Simulation summary

Compound  Functional  Shortest distance across [Å]  Interface dipole [eV]
PdCu3 (100) on a BaO2 (001) substrate  r²SCAN+rVV10  2.02  -0.148
I4/mcm Ta5Si3(110) on I-42d CuInTe2(110)  r²SCAN+rVV10  2.28  -0.794